{"compound": "PbBe3TeSSe2", "space_group": "Cm, no. 8", "method": "PBEsol+D3(BJ)", "enthalpy of formation [eV per atom]": -0.43}